* K2TaSbO6 (P4/mmm): revTPSS (remark: doubtful: it includes the strain energy of another functional's geometry) E$_{form}$ -2.11 eV per atom
* Co$_{2}$PtIrSi$_{4}$ (Pm): LDA E$_{form}$ -0.70 eV per atom
* ScInN$_{2}$ (P4/nmm): PET-OMAD-S (machine-learned potential) E$_{form}$ -0.94 eV per atom
* Cd$_{2}$SeTe (P$\bar{4}$m2): SCAN (remark: doubtful: it includes the strain energy of another functional's geometry) E$_{form}$ -0.57 eV per atom
* Sn$_{2}$GeSi (P$\bar{4}$m2): PET-OMat-S (machine-learned potential) E$_{form}$ 0.09 eV per atom
* HfZr$_{3}$C$_{4}$ (Pm$\bar{3}$m): optB88-vdW (remark: doubtful: it includes the strain energy of another functional's geometry) E$_{form}$ -1.07 eV per atom
* Fe$_{3}$V$_{2}$CrO$_{8}$ (R$\bar{3}$m): PBE+U E$_{form}$ -2.00 eV per atom
* Hf$_{3}$NbN$_{4}$ (C2/c): PET-MAD-S 1.6 (machine-learned potential) E$_{form}$ -1.76 eV per atom
* Ge$_{4}$SnSe$_{5}$ (I4/mmm): PET-OMat-S (machine-learned potential) E$_{form}$ -0.24 eV per atom
* CaSrZr$_{2}$O$_{6}$ (Amm2): SevenNet-0+D3(BJ) (machine-learned potential) E$_{form}$ -3.26 eV per atom
* CdZn$_{6}$Se$_{3}$Te$_{4}$ (R3m): LAK (remark: doubtful: it includes the strain energy of another functional's geometry) E$_{form}$ -0.68 eV per atom
* In$_{2}$NSb (P3m1): LDA (remark: doubtful: it includes the strain energy of another functional's geometry) E$_{form}$ 0.25 eV per atom
* AgBSi (P6$_{3}$/mmc): GGA-PBEsol E$_{form}$ 0.39 eV per atom
* Ca3Y3Sn2 (Pmmm): PET-OMat-S (machine-learned potential) E$_{form}$ -0.37 eV per atom
* ZrTeSe (P3m1): r²SCAN (remark: doubtful: it includes the strain energy of another functional's geometry) E$_{form}$ -1.29 eV per atom
* calcium peroxide (I4/mmm): LDA (remark: doubtful: it includes the strain energy of another functional's geometry) E$_{form}$ -2.27 eV per atom; vs measured: formation enthalpy = -652.7 kJ/mol (C11, 298.15 K)